## bilayer of GaSe-type GaInSe2 (Se-Ga-In-Se from the bottom) on ZrSe2 in AbC AccA stacking, bottom-up stacking notation, uppercase anions, strained into a commensurate 1×1 cell
optB86b-vdW results
remark: not checked against measurements
electrostatic potential of the top vacuum region relative to the bottom one: -199.7 mV
interlayer shear mode frequency in the rigid-layer approximation: 14.4 cm^-1
ω_LBM (rigid layers): 28.5 cm^-1